BaZrSiO<sub>5</sub> (space group C2/c, No. 15)
functional: OFR2
atomic volume: 14.2 Å^3/atom

FeCo2In3Ga (space group C2/m)
functional: DFT (PBEsol)
remark: doubtful
density of electronic states g(E) within roughly 0.4 eV on either side of the Fermi level: 0.649 states/eV per atom
spin polarization near E<sub>F</sub>: -15.77 %
Hill-averaged shear modulus G<sub>H</sub>: 64.67 GPa
isotropic Young's modulus in the Voigt–Reuss–Hill (VRH) scheme: 163.9 GPa
ω<sub>max</sub>(Γ) of the simulation cell: 283.0 cm^-1
largest atomic spin magnetic moment: 1.450 μB

chalcopyrite AgFeSe<sub>2</sub>
functional: BEEF-vdW
formation energy per atom: -0.18 eV per atom

ordered Li<sub>3</sub>Sb<sub>0.5</sub>As<sub>0.5</sub> (space group P-3m1, No. 164), 2:2 superlattice
functional: DFT (PBEsol)
crystallographic density D<sub>x</sub>: 2.823 g/cm³
avg. NN distance r<sub>NN</sub>: 2.598 Å
unit cell dimension a: 4.499 Å
c lattice constant: 15.99 Å
average nearest-neighbor distance around Sb (CN = 11): 2.811 Å
average nearest-neighbor distance around As (CN = 11): 2.758 Å

Cs<sub>5</sub>AuO<sub>2</sub>Se (space group P4/mmm, No. 123)
functional: DD-r2SCANH
calculated E<sub>gap</sub>: 3.45 eV

AlNi<sub>2</sub>Cu<sub>3</sub> (space group P6/mmm, No. 191)
functional: HSE12s
calculated E<sub>gap</sub>: 0.00 eV

FrGaO<sub>2</sub> (space group I-42d, No. 122)
functional: r2SCAN+D3(BJ)-ATM
lowest ω<sub>opt</sub>(Γ) (< 0 if imaginary): 55.32 cm^-1
average ε<sub>∞</sub>: 3.529
isotropically averaged refractive index n(λ → ∞): 1.879
refractive index difference n<sub>e</sub> − n<sub>o</sub>: -0.011

CoCu4Sn (space group F-43m)
functional: PET-OMat-S (machine-learned potential)
remark: not the ground state
lowest ω<sub>opt</sub>(Γ) (< 0 if imaginary): 27.46 cm^-1

MgAl<sub>2</sub>Se<sub>4</sub> (space group I-42m, No. 121), under biaxial strain of +3% in the (001) plane, other dimensions fixed
functional: DFT (r2SCAN)
lowest ω<sub>opt</sub>(Γ) (< 0 if imaginary): 96.11 cm^-1
average ε<sub>∞</sub>: 4.842
isotropically averaged refractive index n(λ → ∞): 2.200
refractive index difference n<sub>e</sub> − n<sub>o</sub>: -0.091

copper(III) fluoride (space group P6<sub>3</sub>22, No. 182), -3% equibiaxial strain in (10-10)
functional: GAM
remark: without LO-TO splitting
highest optical phonon frequency at Γ: 482 cm^-1

AlScGe2O7 (space group C2)
functional: DFT (r2SCAN)
CBM effective mass: 0.44 m₀

La<sub>2</sub>YO<sub>3</sub> (space group P-3m1, No. 164)
functional: DFT (r2SCAN)
unit cell dimension a: 3.514 Å
c lattice constant: 8.958 Å
crystallographic density D<sub>x</sub>: 7.187 g/cm³
avg. NN distance r<sub>NN</sub>: 2.441 Å
min. O–1NN distance: 2.346 Å
maximum first-shell bond length around oxygen: 2.699 Å

Cs4TlICl4 (space group I4/m)
functional: HISS+SOC
remark: doubtful: it includes the strain energy of another functional's geometry
excess enthalpy over a mechanical mixture of I4 Cs<sub>4</sub>TlCl<sub>5</sub> and I4 Cs<sub>4</sub>TlI<sub>5</sub>: 17.01 meV atom⁻¹

CdBeZn<sub>2</sub>S<sub>4</sub> (space group P3m1, No. 156), strained +4.5% in shear between [1-100] and [0001]
functional: WC
calculated lowest direct bandgap: 1.620 eV

Ga5As4Sb (space group I-4m2)
functional: DFT (r2SCAN)
unit cell dimension a: 4.079 Å
c lattice constant: 28.74 Å
crystallographic density D<sub>x</sub>: 5.348 g/cm³
avg. NN distance r<sub>NN</sub>: 2.483 Å

AgIrS<sub>2</sub> (space group R3m, No. 160)
functional: PET-OMat-S (machine-learned potential)
formation energy per atom: -0.13 eV per atom

L10 NiFe, uniaxial strain ∥ [100]: +3%
functional: DFT (r2SCAN)
remark: without LO-TO splitting
highest optical phonon frequency at Γ: 303 cm^-1

ordered Rb<sub>0.5</sub>K<sub>0.5</sub>SbS<sub>2</sub> (space group C2, No. 5)
functional: r2SCAN+SOC
atomic volume: 31.6 Å^3/atom

V<sub>2</sub>MoMn (space group F-43m, No. 216)
functional: DFT (r2SCAN)
remark: without LO-TO splitting
highest optical phonon frequency at Γ: 310 cm^-1

D022 niobium trialuminide
functional: RPA@r2SCAN
formation energy per atom: -0.46 eV per atom

Ni3PtN (space group Pm-3m)
functional: DFT (PBEsol)
lowest ω<sub>opt</sub>(Γ) (< 0 if imaginary): 114.8 cm^-1

B<sub>5</sub>Bi<sub>2</sub>As<sub>2</sub>Sb (space group R3m, No. 160), under biaxial strain of +2% in the (0001) plane, other dimensions fixed
functional: MACE-MPA-0 (machine-learned potential)
lowest ω<sub>opt</sub>(Γ) (< 0 if imaginary): 42.27 cm^-1

Tl2TeS4 (space group I4/m)
functional: DFT (PBEsol)
Hill-averaged shear modulus G<sub>H</sub>: 9.90 GPa
isotropic Young's modulus in the Voigt–Reuss–Hill (VRH) scheme: 24.85 GPa
elastic modulus C<sub>11</sub>: 38.54 GPa
elastic modulus C<sub>12</sub>: -3.99 GPa
elastic modulus C<sub>13</sub>: 6.23 GPa
elastic modulus C<sub>33</sub>: 68.85 GPa

HfVTi2N4 (space group Cmmm)
functional: PET-OMAD-S (machine-learned potential)
remark: without LO-TO splitting
highest optical phonon frequency at Γ: 634 cm^-1